Simulation summary

A Zn-on-N antisite (Zn$_{\mathrm{N}}$) in Zn$_{2}$TaN$_{3}$ (space group Cmc2$_{1}$, No. 36) (site 4a at 0 0.35 0.86) was studied in DD-RSH-CAM (remark: further charges may be stable), where its triple donor level (3+/2+) above E$_{v}$ equals 1.81 eV, its triple donor level (3+/2+) below E$_{c}$ equals 2.23 eV, its double donor level (2+/+) above E$_{v}$ equals 2.21 eV, its double donor level (2+/+) below E$_{c}$ equals 1.83 eV, its donor level (+/0) above E$_{v}$ equals 2.94 eV and its donor level (+/0) below E$_{c}$ equals 1.11 eV.
Within r2SCAN with HSE06 band edges, interstitial Cr in alpha-Si3N4 (space group P31c) (remark: further charges may be stable) is found to have a triple acceptor level (2-/3-) above E$_{v}$ of 5.58 eV and a triple acceptor level (2-/3-) below E$_{c}$ of 0.55 eV.
Within r2SCAN with HSE06 band edges, a N vacancy (V$_{\mathrm{N}}$) in α-NaFeO2-type SrHfN$_{2}$ (remark: further charges may be stable) is found to have a triple donor level (3+/2+) above E$_{v}$ of 0.55 eV and a triple donor level (3+/2+) below E$_{c}$ of 0.64 eV.
Interstitial Cu in YCuS2 (space group Pnma) was studied in r2SCAN with HSE06 band edges, where its donor level (+/0) above E$_{v}$ equals 2.61 eV, its donor level (+/0) below E$_{c}$ equals 0.06 eV, its acceptor level (0/-) above E$_{v}$ equals 2.66 eV and its acceptor level (0/-) below E$_{c}$ equals 0.01 eV.
Within DFT-HSE06, interstitial F (F$_{\mathrm{i}}$) in PbFCl-type NdSF (remark: 4f levels left out) is found to have a transition level (+/-) above E$_{v}$ of 1.81 eV and a transition level (+/-) below E$_{c}$ of 0.35 eV.
Within DFT-HSE06, Zr on Y's site in fergusonite YNbO4 (space group C2/c) (remark: further charges may be stable) is found to have a donor level (+/0) above E$_{v}$ of 4.31 eV and a donor level (+/0) below E$_{c}$ of 0.93 eV.
P on Si's site in BaGeSiS4 (space group P21/m) was studied in DFT-HSE06, where its transition level (+/-) above E$_{v}$ equals 1.84 eV and its transition level (+/-) below E$_{c}$ equals 1.56 eV.
O replacing P (O$_{\mathrm{P}}$) in ZnAlPSe (space group R3m, No. 160) was studied in DFT-HSE06, where its transition level (+/-) above E$_{v}$ equals 1.82 eV and its transition level (+/-) below E$_{c}$ equals 1.09 eV.
An O vacancy (V$_{\mathrm{O}}$) in cubic BaSnO$_{3}$ was studied in DD-RSH-CAM (remark: further charges may be stable), where its double donor level (2+/+) above E$_{v}$ equals 3.26 eV, its double donor level (2+/+) below E$_{c}$ equals 0.44 eV, its donor level (+/0) above E$_{v}$ equals 3.38 eV and its donor level (+/0) below E$_{c}$ equals 0.33 eV.
Na vacancy in Na3Tm2InSe6 (space group C2/m) (site 4g at 0 0.33 0) was studied in DD-RSH-CAM (remark: further charges may be stable; 4f levels left out), where its transition level (+/-) above E$_{v}$ equals 0.44 eV and its transition level (+/-) below E$_{c}$ equals 2.23 eV.
F replacing Se (F$_{\mathrm{Se}}$) in 3R-GaSe (site 3a at 0 0 0.29) was studied in r2SCAN+rVV10 with HSE06 band edges, where its donor level (+/0) above E$_{v}$ equals 0.74 eV, its donor level (+/0) below E$_{c}$ equals 1.10 eV, its acceptor level (0/-) above E$_{v}$ equals 0.81 eV and its acceptor level (0/-) below E$_{c}$ equals 1.03 eV.
Interstitial Ge (Ge$_{\mathrm{i}}$) in ordered Sn$_{0.5}$Ge$_{0.5}$O$_{2}$ (space group I4$_{1}$md, No. 109) was studied in DD-RSH-CAM (remark: further charges may be stable), where its transition level (4+/2+) above E$_{v}$ equals 2.86 eV, its transition level (4+/2+) below E$_{c}$ equals 1.50 eV, its double donor level (2+/+) above E$_{v}$ equals 4.30 eV, its double donor level (2+/+) below E$_{c}$ equals 0.06 eV, its donor level (+/0) above E$_{v}$ equals 4.35 eV and its donor level (+/0) below E$_{c}$ equals 0.01 eV.
Interstitial O in Ca4Ta2O9 (space group P21/c) was studied in DFT-HSE06, where its transition level (2+/0) above E$_{v}$ equals 0.99 eV, its transition level (2+/0) below E$_{c}$ equals 4.59 eV, its transition level (0/2-) above E$_{v}$ equals 3.02 eV and its transition level (0/2-) below E$_{c}$ equals 2.56 eV.
A pair made of La replacing Hf and W replacing Hf (La$_{\mathrm{Hf}}$–W$_{\mathrm{Hf}}$) in m-HfO$_{2}$ was studied in DFT-r2SCAN (remark: some electrons of La_Hf–W_Hf(-4) may be the host's own), where its transition level (2-/4-) above E$_{v}$ equals 4.67 eV.
An Ag vacancy (V$_{\mathrm{Ag}}$) in AgMg$_{2}$InSe$_{4}$ (space group Cm, No. 8) was studied in r2SCAN+rVV10 with HSE06 band edges, where its acceptor level (0/-) above E$_{v}$ equals 0.12 eV and its acceptor level (0/-) below E$_{c}$ equals 1.04 eV.
Sb replacing Sn (Sb$_{\mathrm{Sn}}$) in Cd$_{2}$SnGeP$_{4}$ (space group I$\bar{4}$, No. 82) was studied in r2SCAN with HSE06 band edges, where its donor level (+/0) above E$_{v}$ equals 1.26 eV and its donor level (+/0) below E$_{c}$ equals 0.13 eV.